amorphous InGaZnO_x (In/Ga/Zn molar ratio 1/1/2), In atom (neighbours O at 2.05, 2.13, 2.13, 2.14 and 2.21 Å; nearest metal In at 3.04 Å; 5.75 Å from the defect) at an O vacancy holding two H (charge +1; as H2; the missing O was bonded to 2 In and 2 Zn; nearest metals In at 2.1 Å, Zn at 2.3 Å, In at 2.6 Å, Zn at 3.0 Å and Ga at 3.4 Å) by LAK on r²SCAN geometries (remark: a learned potential made the glass; it may ionize in a larger cell; this form is never the stable one in HSE06) → s-orbital spin population in the atom's PAW sphere 0.003 electrons, p-orbital spin population in the atom's PAW sphere 0.001 electrons, nd↑ − nd↓ in the atom's PAW sphere 0.001 electrons
α-cristobalite SiO2(101) with 4.9 single silanols per nm², band of the O-C stretch of CH3 bonded to O (mixed with the skeletal bend at Hf bonded to five O; the 3rd highest in wavenumber of 3 such; one mode per cell) at the reacting site after the step O-H* + Hf(OMe)4 → O-Hf(OMe)3* + MeOH, 1.6 nm² cell by PBEsol (remark: not checked against measurements; the product may have lower forms; rough, from few k-points) → in-plane IR intensity per cell (x + y) 220 km/mol
single Ir atom on freestanding pristine monolayer InSe by RPBE on r²SCAN+rVV10 geometries (remark: not checked against measurements; a trap on the path costs more to leave) → ΔE‡ for passage through the sheet, relative to the landing site 0.82 eV
amorphous InGaZnO4, O atom (neighbours Zn at 1.93 Å (which has 4 O), Zn at 2.04 Å (5 O), In at 2.12 Å (5 O)), defect-free, quenched sample 3, 1 eV broadening, energy scale calibrated to ZnO's measured peak by r²SCAN with a full core hole (remark: not checked against measurements; a learned potential made the glass) → O K-edge σ_abs at peak 1 of 4 0.87 Mb, O K-edge XANES peak height (absolute cross section, 2nd of 4 peaks) 0.73 Mb, oxygen K-edge X-ray absorption cross section at peak 3 of 4 0.69 Mb, O K-edge XAS intensity at the top of peak 4 of 4 (as a cross section) 0.37 Mb